Calculated properties

## Sc3RhAu2 (P4/mmm), (110) surface plane, 9.3 Å thick
r2SCAN results
remark: doubtful
electronic density of states near the Fermi level (within about 0.2 eV): 0.639 states/eV per atom

## CaIrPtSi2 (Cmme), ruthenium incorporated on the iridium sublattice, 1/6 substitution
LDA results
remark: doubtful: it includes the strain energy of another functional's geometry
substitution energy E_sub: 0.6 eV

## LaZn3Ge (Fmm2)
MACE-MPA-0 (machine-learned potential) results
GH: 39.75 GPa
Young's modulus E in the Hill approximation: 101.3 GPa
single-crystal elastic constant C11: 128.1 GPa
single-crystal elastic constant C12: 35.23 GPa
single-crystal elastic constant C13: 60.03 GPa
single-crystal elastic constant C33: 104.5 GPa

## Mg3VO4 (P2/c), neutral vanadium-on-magnesium antisite defect (site 2 of 3), 32 atoms/cell
PBEsol0 results
calculated max. energy gap near EF: 3.548 eV
calculated gap between the highest occupied and lowest unoccupied levels: 3.548 eV
total spin magnetic moment of the cell: 3 μB
maximum local spin moment: 2.342 μB

## CdHg3Zn4S8 (P3m1), neutral Zn vacancy (site 4 of 4), 48-atom cell
HSE06 results
remark: doubtful: the run may have ended in a false, metastable or unconverged electronic or spin state
calculated max. energy gap near EF: 1.071 eV
total spin magnetic moment of the cell: 0.000 μB
maximum local spin moment: 0.060 μB

## SrCaTe4 (P4/nbm), (100) surface plane, 13.7 Å thick
HSE06 results
electron affinity: 3.6 eV

## Ti3PdPt2In3 (P-6)
r2SCAN results
E_f: -0.6 eV/atom

## Mg3CdZn2Te6 (P1), antimony incorporated on the tellurium sublattice (site 5 of 6), 1/24 substitution
r²SCAN+D4 results
remark: doubtful: it includes the strain energy of another functional's geometry
substitution energy E_sub: 2.2 eV

## BaRh6Ge4 (P-6m2), neutral germanium-site vacancy (9-fold site), 33-atom supercell, referenced to the pure elements
r²SCAN+SOC results
remark: doubtful: it includes the strain energy of another functional's geometry
defect formation energy: 4.5 eV

## SrLa2P (R3m), (11-20) surface, 8.1 Å film
PBEsol results
E_vac − EF: 2.7 eV

## IrNi3Se8 (P-3m1)
r²SCAN+D3(BJ) results
calculated energy gap: 0.0 eV

## Al2B5N7 (Cm), neutral boron-site vacancy (site 2 of 3), 42-atom supercell, referenced to the pure elements
optB88-vdW results
remark: doubtful: it includes the strain energy of another functional's geometry
defect formation energy: 8.0 eV

## ScInGaN3 (Cm)
B1WC results
calculated max. energy gap near EF: 2.411 eV
calculated gap between the highest occupied and lowest unoccupied levels: 2.411 eV

## Ti3Ta3GeSi2 (P-62m)
r2SCAN results
E_f: -0.6 eV/atom

## rock-salt TaC (Fm-3m), platinum incorporated on the tantalum sublattice, 1/16 substitution
PBEsol results
substitution energy E_sub: 5.5 eV

## TaWCN (P-6m2)
r²SCAN+SOC results
electronic density of states near the Fermi level (within about 0.2 eV): 0.156 states/eV per atom

## SnGe11Si4 (P1), neutral germanium-site vacancy (site 11 of 11), 32 atoms/cell
PBEsol results
electronic density of states near the Fermi level (within about 0.4 eV): 0.194 states/eV per atom

## Hf3ZrTi4Ge4 (Amm2)
SG4 results
electronic density of states near the Fermi level (within about 0.4 eV): 0.905 states/eV per atom

## NbW4S5Se5, As substituting for Se (site 1 of 5) in a sheet, 1 in 10
HSE06 results
calculated max. energy gap near EF: 1.659 eV
calculated gap between the highest occupied and lowest unoccupied levels: 0.000 eV

## La4Bi2AsN2 (C2/m), (010) surface plane, 8.3 Å thick
PBEsol results
ionisation energy: 2.6 eV

## AgMnSe2 (P-3m1), (10-10) surface, 6.5 Å film
PBEsol results
net spin moment: 1.0 μB/atom

## AgBC4P4 (P-43m)
TPSS results
electron band mass: 1.94 m_e

## TaNb2C3 (P4/nmm), (100) surface, 6.3 Å film
SG4 results
E_vac − EF: 3.9 eV

## RbKMgH4 (I4mm), (100) surface plane, 4.1 Å thick
HSE06 results
vertical distance between the film's topmost and bottommost nuclei: 3.155 Å
minimum nearest-neighbour distance: 1.944 Å

## Au (Fm-3m), (10-11) surface, 12.1 Å film
LDA results
remark: doubtful: it includes the strain energy of another functional's geometry
surface energy γ: 1.2 J/m2
experimental value: Au (Fm-3m): mean surface energy 1.41 J/m² (at melting point, in vacuum, zero creep)

## CrRh7 (Fm-3m), neutral chromium-site vacancy, 32 atoms/cell
optPBE-vdW results
electronic density of states near the Fermi level (within about 0.4 eV): 1.201 states/eV per atom
spin polarisation in the vicinity of the Fermi level: 13.40 %
maximum local spin moment: 2.130 μB

## Na2CdGeO4 (I-4)
PBEsol results
single-crystal elastic constant C13: 62.07 GPa
single-crystal elastic constant C33: 67.81 GPa
single-crystal elastic constant C44: 39.36 GPa
Poisson's ratio (Hill): 0.357
polycrystalline longitudinal sound velocity: 4.752 km/s
shear sound speed (polycrystalline): 2.241 km/s

## Ti4Mo3 (C2/m), (001) surface plane, 10.4 Å thick
LDA results
remark: doubtful: it includes the strain energy of another functional's geometry
surface energy γ: 2.8 J/m2

## LaCoAl (P21/c), (001) surface, 10.1 Å film
HSE12 results
remark: doubtful: it includes the strain energy of another functional's geometry
surface energy γ: 1.3 J/m2

## Mg5Rh4Ga2 (P-1), (001) surface plane, 14.9 Å thick
LDA results
E_vac − EF: 4.2 eV

## V6AlSn (Pm-3)
r2SCAN results
cell parameter a: 4.861 Å

## Nb2CuCS2 (P3m1), neutral copper-on-sulfur antisite defect (6-fold site), 24 atoms/cell
r²SCAN+SOC results
electronic density of states near the Fermi level (within about 0.4 eV): 0.287 states/eV per atom